Calculated properties

crystal  system  method  remark  energy of molecular adsorption, with negative values meaning bound [eV]
bare Cu(111)  pentakis(dimethylamido)tantalum adsorbed, 0.88 nm² cell  rev-vdW-DF2//r2SCAN+rVV10  this method missed its lab check on desorption; crowded by its periodic images  -1.03
amorphous Ta2O5 with 4.7 OH per nm²  tricarbonyl(trimethylenemethane)ruthenium adsorbed on a full inhibitor layer of butanethiol (bound by BuSH + OH* → C4H9S* + H2O; 3.1 per nm²), less one molecule per cell,, 1.27 nm² cell  r2SCAN+rVV10  not checked against measurements; one patch of a glass that a learned potential made; the slab has a lower form  -0.98
a-Si3N4 slab terminated by NH2 (4.3 nm⁻²) and NH (4.3 nm⁻²)  MoO2Br2 adsorbed on a full inhibitor layer of acetic acid (bound by AcOH + NH2* → C2H3O2* + NH3; 4.3 per nm²), lateral cell area: 1.16 nm²  optB88-vdW//r2SCAN+rVV10  not checked against measurements; one patch of a glass that a learned potential made; the slab has a lower form  -1.01
amorphous SiO2 film surface with an areal OH density of 4.1/nm²  WF6 adsorbed on a full inhibitor layer of acetic acid (bound by AcOH + OH* → C2H3O2* + H2O; 3.4 per nm²), less one molecule per cell,, lateral cell area: 1.45 nm²  optB88-vdW//r2SCAN+rVV10  not checked against measurements; one patch of a glass that a learned potential made; the slab has a lower form  -0.52
amorphous Al2O3 with 7.2 OH per nm²  MoCl5 adsorbed on a full inhibitor layer of bis(dimethylamino)dimethylsilane (bound by SiMe2(NMe2)2 + H* → SiC4H12N* + C2H7N; 1.8 per nm²), less one molecule per cell,, 1.11 nm² cell  rev-vdW-DF2//r2SCAN+rVV10  not checked against measurements; one patch of a glass that a learned potential made; the slab has a lower form  -1.49
clean W(110) surface  tetrakis(dimethylamido)hafnium adsorbed on a full inhibitor layer of butylphosphonic acid (bound by BuPO3H2 → PC4H10O3* + ½ H2; 5.4 per nm²), less one molecule per cell,, lateral cell area: 1.48 nm²  r2SCAN+rVV10  not checked against measurements; the reference layer relaxed to a lower form  -0.73
clean TiN(100)  butanoic acid adsorbed, lateral cell area: 1.16 nm²  rev-vdW-DF2//r2SCAN+rVV10  not checked against measurements  -1.14
amorphous MoO3 with 4.1 OH per nm² (a model of molybdenum's native oxide), carrying the product of O-H* + MoO2Cl2 → O-MoO2Cl* + HCl  H2 adsorbed, lateral cell area: 1.46 nm²  rev-vdW-DF2//r2SCAN+rVV10  not checked against measurements; one patch of a glass that a learned potential made; the precursor's own reaction is doubtful  -0.05
clean Ru(0001) surface  tetrakis(dimethylamido)titanium adsorbed on a full inhibitor layer of butanethiol (bound by BuSH → C4H9S* + ½ H2; 5.7 per nm²), lateral cell area: 1.57 nm²  optB88-vdW//r2SCAN+rVV10  not checked against measurements  -0.81
wurtzite CoO(0001) with 5.7 bridging OH per nm² (a model of cobalt's native oxide)  MoF6 adsorbed, 1.40 nm² cell  rev-vdW-DF2//r2SCAN+rVV10  not checked against measurements; includes a rearrangement of the surface; this method nearly closes the oxide's gap  -2.64
clean Mo(110) surface  octylphosphonic acid adsorbed, lateral cell area: 1.54 nm²  rev-vdW-DF2//r2SCAN+rVV10  this method missed its lab check on desorption; crowded by its periodic images  -2.13
hydroxylated m-ZrO2(-111), bridging OH coverage 4.5 nm⁻²  H2O adsorbed on a full inhibitor layer of (dimethylamino)trimethylsilane (bound by SiMe3(NMe2) + H* → SiC3H9* + C2H7N; 3.0 per nm²), lateral cell area: 1.33 nm²  optB88-vdW//r2SCAN+rVV10  r2SCAN+rVV10 missed its lab check on layers' densities and losses  -0.76
amorphous HfO2 film surface with an areal OH density of 6.7/nm²  HfI4 adsorbed on a full inhibitor layer of butanethiol (bound by BuSH + OH* → C4H9S* + H2O; 3.3 per nm²), lateral cell area: 1.19 nm²  r2SCAN+rVV10  not checked against measurements; includes a rearrangement of the surface; one patch of a glass that a learned potential made  -1.23
amorphous TiO2 with 4.1 OH per nm²  H2O adsorbed on a full inhibitor layer of (dimethylamino)trimethylsilane (bound by SiMe3(NMe2) + H* → SiC3H9* + C2H7N; 3.4 per nm²), 1.46 nm² cell  HSE06-D3(BJ)//r2SCAN+rVV10  r2SCAN+rVV10 missed its lab check on layers' densities and losses; one patch of a glass that a learned potential made  -0.39
Si(110) covered by a monolayer of hydrogen (one atom bound to each uppermost Si)  SiHCl3 adsorbed, lateral cell area: 1.25 nm²  HSE06-D3(BJ)//r2SCAN+rVV10  not checked against measurements  -0.40